Simulation summary

Sc5PtIn4 in P4/mmm, (1 0 1) surface plane, d_slab = 9.6 Å; PBEsol; work function Φ: 3.57 eV
KSrSb in P6_3/mmc, (10-10) surface plane, d_slab = 10.0 Å; r2SCAN; surface energy σ: 0.92 J/m2
D019 WCo3; HSE12s (remark: doubtful: the run may have ended in a false, metastable or unconverged electronic or spin state); DOS near E_F (about ±0.4 eV): 0.400 states/eV per atom; spin polarization P close to the Fermi level: -7.37 %; maximum atom-resolved spin moment: 2.424 μ_B
Co2Al3Si in Fd-3m, neutral C interstitial, pure-element reservoirs, 24-atom supercell; r²SCAN+rVV10; formation energy E_f: 2.56 eV
Ta2Nb2CN in P3m1; PBEsol; lowest zone-centre optic mode frequency (negative when imaginary): 73.70 cm-1
TaSnS3Se in P3m1; rVV10; DOS near E_F (about ±0.4 eV): 0.337 states/eV per atom
W4Ta7Mo5 in P-43m; MS2; formation enthalpy: -0.14 eV per atom
Sc8BiSb3S4 in Fmm2; PET-OMAD-S (machine-learned potential); bulk elastic modulus: 75 GPa